DFT results

| crystal | case | theory | remark | result |
|---|---|---|---|---|
| Ru(C2H5)F4* → Ru(C2H4)F4* + H* on Ru(0001) | - | rev-vdW-DF2 | this method missed its lab check | forward activation barrier from the adsorbed reactant 0.71 eV |
| the reaction SiCH3* → CH3* + Si* on Si-terminated TiSi(210) (axes b < c < a) | - | RPBE//rev-vdW-DF2 | - | forward activation barrier from the adsorbed reactant 0.92 eV |
| the reaction CH2NH* → CHNH* + H* on Rh(111) | - | optB88-vdW//rev-vdW-DF2 | the same calculation in rev-vdW-DF2 missed its lab check | forward activation barrier from the adsorbed reactant 0.53 eV; apparent activation barrier, referenced to the gas-phase reactant -1.11 eV |
| the reaction Al(N(CH3)2)(Me-amd)* → Al(Me-amd)* + N(CH3)2* on Al/Sc-terminated Al3Sc(111) | Me-amd: N,N'-dimethylacetamidinate | r2SCAN+rVV10//rev-vdW-DF2 | the same calculation in rev-vdW-DF2 missed its lab check | forward activation barrier from the adsorbed reactant 1.20 eV |
| decomposition of surface-bound Al(CH3)Cl to surface-bound AlCl and CH3 on aluminum-terminated Al3Ta(110) | - | rev-vdW-DF2 | this method missed its lab check; the saddle has no imaginary mode on a rigid slab | forward activation barrier from the adsorbed reactant 0.75 eV |
| decomposition of chemisorbed or physisorbed HCHO to surface-bound CH2 and O on Ni/Si-terminated NiSi(111) | - | rev-vdW-DF2 | this method missed its lab check | forward activation barrier from the adsorbed reactant 0.77 eV; apparent activation barrier, referenced to the gas-phase reactant -1.47 eV |
| reaction SiBr* → Br* + Si* on Si-terminated hexagonal MoSi2(10-11) | - | r2SCAN+rVV10//rev-vdW-DF2 | the same calculation in rev-vdW-DF2 missed its lab check | forward activation barrier from the adsorbed reactant 0.66 eV |
| transfer of one I atom from adsorbed SiIN(C(CH3)(NCH(CH3)2))(CH(CH3)2) to the Ni-terminated δ-Ni2Si(100) surface (cell axes b < a < c) to leave adsorbed SiN(C(CH3)(NCH(CH3)2))(CH(CH3)2) | - | r2SCAN+rVV10//rev-vdW-DF2 | the same calculation in rev-vdW-DF2 missed its lab check; the barrier may be too low, as DFT didn't follow the whole path | forward activation barrier from the adsorbed reactant 0.02 eV |
| the reaction SiH3* → SiH2* + H* on Si-terminated IrSi(011) (axes b < a < c) | - | rev-vdW-DF2 | this method missed its lab check; the saddle is mainly another motion than the bond's breaking; further bonds break past the saddle | forward activation barrier from the adsorbed reactant 0.46 eV |
| reaction Ti(C6H6)2* → Ti(cyclo[CCHCHCHCHCH])(C6H6)* + H* on Si-terminated C54-TiSi2(111) precovered with 15.4 Si per nm² | slab area 1.82 × 10⁻¹⁴ cm² per cell | RPBE//rev-vdW-DF2 | the surface itself rearranges; the barrier may be too high, as the path starts above the reactants' lowest state; the layer is metastable; the barrier may be too low, as DFT didn't follow the whole path | forward activation barrier from the adsorbed reactant 1.23 eV |
| dissociation of adsorbed RuH(PF3) into Ru(PF3)* and H* on Al-terminated RuAl(100) | - | RPBE//rev-vdW-DF2 | - | forward activation barrier from the adsorbed reactant 0.77 eV |
| decomposition of chemisorbed or physisorbed TiHCl to surface-bound TiCl and H on N/Ti-terminated TiN(100) | - | r2SCAN+rVV10//rev-vdW-DF2 | the same calculation in rev-vdW-DF2 missed its lab check; the saddle has no imaginary mode on a rigid slab | forward activation barrier from the adsorbed reactant 1.54 eV |
| the reaction MoCpCl* → MoCl* + (Cp)* on Mo(110) | - | optB88-vdW//rev-vdW-DF2 | the same calculation in rev-vdW-DF2 missed its lab check | forward activation barrier from the adsorbed reactant 0.40 eV |
| surface reaction SiCl2N(C(CH3)(NCH(CH3)2))(CH(CH3)2)(ads) → iPr-amd(ads) + SiCl2(ads) on CoSi2(111) with Si termination | iPr-amd: N,N'-diisopropylacetamidinate | rev-vdW-DF2 | this method missed its lab check | forward activation barrier from the adsorbed reactant 0.98 eV |
| CH2C(CH2)O* → CH2C(CH)O* + H* on Cu(111) | - | optB88-vdW//rev-vdW-DF2 | the same calculation in rev-vdW-DF2 missed its lab check | forward activation barrier from the adsorbed reactant 1.76 eV |
| scission of surface-bound CHCHCHC into surface-bound C2H2 and CHC on the Al/Rh termination of RhAl(110) | - | RPBE//rev-vdW-DF2 | a much lower path may exist | forward activation barrier from the adsorbed reactant 1.56 eV |